DFT results

[HSEsol] Pt3Bi2S2 [I213]: formation energy = -0.44 eV per atom
[DFT (r2SCAN)] Hg2Mo2O7 [P-1]: formation energy = -1.64 eV per atom
[HSE06+D3] H-LaBO3 [P21/m]: formation energy = -3.26 eV per atom
[r²SCAN+rVV10] Sc3Se4 [C2/m]: formation energy = -1.93 eV per atom
[DFT (r2SCAN)] Ta2Cu [I4/mcm]: formation energy = 0.03 eV per atom
[optB86b-vdW] NOCl [P21/c]: formation energy = -0.14 eV per atom
[rev-vdW-DF2] ZrSn(BO3)2 [R-3]: formation energy = -2.59 eV per atom
[DFT (r2SCAN)] Ca2CuIn3 [P3m1]: formation energy = -0.41 eV per atom